DFT results

formula & system & method & remark & result \\
\hline
amorphous InGaZnO_x (In/Ga/Zn molar ratio 2/1/1) & O atom (bonded to 2 In and 2 Zn at 1.90 to 2.21 Å), defect-free, quenched sample 5 & r2SCAN with semicore states & such values missed their lab check; a learned potential made the glass & ¹⁷O NMR quadrupolar coupling parameter C_Q -1.01 MHz \\
amorphous In-Zn oxide (In:Zn = 1:1) & O atom (bonded to 2 In and 2 Zn at 2.04 to 2.12 Å), defect-free, quenched sample 1 & HSE06 on r2SCAN geometries & such values missed their lab check; a learned potential made the glass & ¹⁷O NMR quadrupolar coupling parameter C_Q -2.06 MHz \\
amorphous In-Ga-Zn oxide (In:Ga:Zn = 10:1:1) & O atom (bonded to 4 In; 2.88 Å from the defect) at an O vacancy (charge 0; the missing O was bonded to 2 In and 1 Zn; nearest metals In at 1.7 Å, In at 1.9 Å, Zn at 2.1 Å, In at 3.4 Å and In at 3.5 Å) & LAK on r2SCAN geometries & such values missed their lab check; a learned potential made the glass; it may ionize in a larger cell & ¹⁷O NMR quadrupolar coupling parameter C_Q -0.92 MHz \\
indium gallium oxide (amorphous, 3 In per 1 Ga) & O atom (bonded to 2 In and 1 Ga at 1.84 to 2.18 Å), defect-free, quenched sample 3 & HSE06 on r2SCAN geometries & such values missed their lab check; a learned potential made the glass & ¹⁷O NMR quadrupolar coupling parameter C_Q 4.86 MHz \\
amorphous InGaZnO$_{4}$ (a-InGaZnO$_{4}$) & O atom (bonded to 1 In, 1 Ga and 2 Zn; 2.90 Å from the defect) (the higher in coupling of 2 such) at interstitial H (charge -1; as H on metal; nearest metals Zn at 1.7 Å, Zn at 1.7 Å, Zn at 2.6 Å, Zn at 2.8 Å and Zn at 3.3 Å) & HSE06 on r2SCAN geometries & such values missed their lab check; a learned potential made the glass; usually not the lowest form at this charge; includes a lasting rearrangement of the glass & ¹⁷O NMR quadrupolar coupling parameter C_Q 1.34 MHz \\
amorphous InGaZnO_x (In/Ga/Zn molar ratio 1/2/1) & O atom (bonded to 1 In and 2 Ga; 3.41 Å from the defect) at interstitial H (charge -1; as a hydroxyl; nearest metals Ga at 2.5 Å, Ga at 2.6 Å, Zn at 2.6 Å, In at 2.8 Å and Ga at 2.8 Å) & HSE06 on r2SCAN geometries & such values missed their lab check; a learned potential made the glass; it may ionize in a larger cell; metals trap two of the electrons, and in HSE06 such forms are almost never as stable as charge +1 & ¹⁷O NMR quadrupolar coupling parameter C_Q -3.99 MHz \\
amorphous Ga-Zn oxide (Ga:Zn = 1:1) & O atom (bonded to 1 Ga and 3 Zn; 2.39 Å from the defect) at an O vacancy (charge +2; the missing O was bonded to 2 Ga and 1 Zn; nearest metals Ga at 1.9 Å, Ga at 2.0 Å, Zn at 2.2 Å, Zn at 3.1 Å and Ga at 3.2 Å) & HSE06 on r2SCAN geometries & such values missed their lab check; a learned potential made the glass & ¹⁷O NMR quadrupolar coupling parameter C_Q -3.48 MHz \\
amorphous In-Ga-Zn oxide (In:Ga:Zn = 4:1:1) & O atom (bonded to 4 In; 2.70 Å from the defect) at an O vacancy holding one H (charge +1; as H on metal; the missing O was bonded to 3 In and 1 Ga; nearest metals In at 2.2 Å, In at 2.2 Å, In at 2.3 Å, Ga at 2.4 Å and In at 3.1 Å) & LAK on r2SCAN geometries & such values missed their lab check; a learned potential made the glass & ¹⁷O NMR quadrupolar coupling parameter C_Q -2.15 MHz \\
amorphous In-Ga oxide (In:Ga = 1:1) & O atom (bonded to 2 In and 1 Ga; to 3 In and 1 Ga without the defect; 3.62 Å from the defect) at interstitial H (charge +1; as a hydroxyl; nearest metals Ga at 2.4 Å, In at 2.7 Å, In at 2.8 Å, Ga at 3.1 Å and Ga at 3.3 Å) & LAK on r2SCAN geometries & such values missed their lab check; a learned potential made the glass & ¹⁷O NMR quadrupolar coupling parameter C_Q 4.57 MHz \\
indium zinc oxide (amorphous, 1 In per 3 Zn) & O atom (bonded to 4 Zn at 1.98 to 2.01 Å), defect-free, quenched sample 2 & DFT (r2SCAN) & such values missed their lab check; a learned potential made the glass & ¹⁷O NMR quadrupolar coupling parameter C_Q 1.77 MHz; asymmetry parameter of the nuclear quadrupole interaction 0.15 \\
amorphous Ga$_{2}$O$_{3}$ (a-Ga$_{2}$O$_{3}$) & O atom (bonded to 3 Ga; 2.41 Å from the defect) at interstitial H (charge -1; as H on metal; nearest metals Ga at 1.6 Å, Ga at 2.0 Å, Ga at 2.7 Å, Ga at 2.8 Å and Ga at 3.2 Å) & HSE06 on r2SCAN geometries & such values missed their lab check; a learned potential made the glass; usually not the lowest form at this charge & ¹⁷O NMR quadrupolar coupling parameter C_Q 5.78 MHz \\
amorphous InGaZnO_x (In/Ga/Zn molar ratio 1/3/2) & O atom (bonded to 2 In and 1 Zn; 3.06 Å from the defect) at an O vacancy (charge 0; the missing O was bonded to 1 In, 1 Ga and 2 Zn; nearest metals Ga at 1.4 Å, Zn at 1.4 Å, In at 2.5 Å, Zn at 2.7 Å and Zn at 3.4 Å) & DFT (r2SCAN) & such values missed their lab check; a learned potential made the glass; the sign means little, as η is near 1 & ¹⁷O NMR quadrupolar coupling parameter C_Q -4.76 MHz; asymmetry parameter of the nuclear quadrupole interaction 0.94 \\